DFT results

- B4BiAsSb2 [Amm2], -0.8% biaxial strain in the (001) plane: HLE17 strong optical absorption onset E$_{onset}$ at 10 μm⁻¹ 2.569 eV, spectral reflectance at 589 nm 34.66 %, refractive index at 589 nm 3.858, 589 nm extinction coefficient 0.127, refractive index at 193 nm 1.813, 193 nm extinction coefficient 3.108
- TiSnPb$_2$O$_6$ [P4/mmm, No. 123]: DFT-HSE06 strong optical absorption onset E$_{onset}$ at 10 μm⁻¹ 4.335 eV, spectral reflectance at 589 nm 18.23 %, refractive index at 589 nm 2.490, 589 nm extinction coefficient 0.000, refractive index at 193 nm 2.496, 193 nm extinction coefficient 1.856
- GeSnO3 [Pm-3m]: TM strong optical absorption onset E$_{onset}$ at 10 μm⁻¹ 2.928 eV, spectral reflectance at 589 nm 25.89 %, refractive index at 589 nm 3.072, 589 nm extinction coefficient 0.000, refractive index at 193 nm 0.750, 193 nm extinction coefficient 1.240
- GaBi$_3$S$_3$Te$_3$ [Pm, No. 6], +2.4% equibiaxial strain in (001): GW (G0W0 from r2SCAN) strong optical absorption onset E$_{onset}$ at 10 μm⁻¹ 2.081 eV, spectral reflectance at 589 nm 42.65 %, refractive index at 589 nm 4.710, 589 nm extinction coefficient 0.496, refractive index at 193 nm 0.928, 193 nm extinction coefficient 1.766
- CuCsC$_2$ [P4/mmm, No. 123]: DFT-r2SCAN strong optical absorption onset E$_{onset}$ at 10 μm⁻¹ 2.337 eV, spectral reflectance at 589 nm 16.53 %, refractive index at 589 nm 2.312, 589 nm extinction coefficient 0.331, refractive index at 193 nm 1.602, 193 nm extinction coefficient 0.309
- Rh$_4$Ti$_4$AsP$_3$ [P$\bar{4}$3m, No. 215]: DFT (LDA) strong optical absorption onset E$_{onset}$ at 10 μm⁻¹ 2.031 eV, spectral reflectance at 589 nm 55.47 %, refractive index at 589 nm 6.728, 589 nm extinction coefficient 0.850, refractive index at 193 nm 1.841, 193 nm extinction coefficient 2.549
- Hf3SnS7Se [P3m1]: r2SCAN+D3(BJ) strong optical absorption onset E$_{onset}$ at 10 μm⁻¹ 2.210 eV, spectral reflectance at 589 nm 33.16 %, refractive index at 589 nm 3.693, refractive index at 193 nm 2.498, 193 nm extinction coefficient 1.737
- As$_4$Se$_2$S$_3$ [C2/c, No. 15]: r2SCAN+D3(BJ) strong optical absorption onset E$_{onset}$ at 10 μm⁻¹ 1.763 eV, spectral reflectance at 589 nm 35.01 %, refractive index at 589 nm 3.663, refractive index at 193 nm 1.937, 193 nm extinction coefficient 1.772
- Ga5H9 [I4mm]: r2SCAN+D4 strong optical absorption onset E$_{onset}$ at 10 μm⁻¹ 3.265 eV, spectral reflectance at 589 nm 14.68 %, refractive index at 589 nm 2.242, 589 nm extinction coefficient 0.000, refractive index at 193 nm 1.620, 193 nm extinction coefficient 1.245
- YSc3BN5 [Imm2]: DFT-PBEsol strong optical absorption onset E$_{onset}$ at 10 μm⁻¹ 1.560 eV, spectral reflectance at 589 nm 36.95 %, refractive index at 589 nm 3.632, 589 nm extinction coefficient 1.259, refractive index at 193 nm 2.242, 193 nm extinction coefficient 1.681
- RbMgBiCl6 [P312], at 3 GPa: DFT-r2SCAN strong optical absorption onset E$_{onset}$ at 10 μm⁻¹ 4.539 eV, spectral reflectance at 589 nm 10.32 %, refractive index at 589 nm 1.946, 589 nm extinction coefficient 0.000, refractive index at 193 nm 1.344, 193 nm extinction coefficient 1.256
- SiCl$_4$ [I$\bar{4}$3m, No. 217]: TASK strong optical absorption onset E$_{onset}$ at 10 μm⁻¹ 8.839 eV, spectral reflectance at 589 nm 3.630 %, refractive index at 589 nm 1.471, 589 nm extinction coefficient 0.000, refractive index at 193 nm 1.608, 193 nm extinction coefficient 0.000
- WMo$_3$Se$_{12}$ [Cm, No. 8]: r2SCAN+rVV10 strong optical absorption onset E$_{onset}$ at 10 μm⁻¹ 1.172 eV, spectral reflectance at 589 nm 40.51 %, refractive index at 589 nm 3.510, 589 nm extinction coefficient 1.806, refractive index at 193 nm 1.147, 193 nm extinction coefficient 1.447
- VTaP$_2$O$_{10}$ [P4mm, No. 99], at p = 2 GPa: DFT-PBEsol strong optical absorption onset E$_{onset}$ at 10 μm⁻¹ 2.184 eV, spectral reflectance at 589 nm 21.36 %, refractive index at 589 nm 2.641, 589 nm extinction coefficient 0.421, refractive index at 193 nm 1.512, 193 nm extinction coefficient 1.108
- β-GaAgO$_2$, [001]–[010] shear strain: +1.8%: DFT-r2SCAN strong optical absorption onset E$_{onset}$ at 10 μm⁻¹ 3.269 eV, spectral reflectance at 589 nm 13.11 %, refractive index at 589 nm 2.098, 589 nm extinction coefficient 0.249, refractive index at 193 nm 1.936, 193 nm extinction coefficient 0.703
- C$_3$H$_3$BrO$_2$ [Cmc2$_1$, No. 36], at p = 3 GPa: r2SCAN+rVV10 strong optical absorption onset E$_{onset}$ at 10 μm⁻¹ 3.123 eV, spectral reflectance at 589 nm 12.59 %, refractive index at 589 nm 2.100, 589 nm extinction coefficient 0.000, refractive index at 193 nm 1.842, 193 nm extinction coefficient 0.833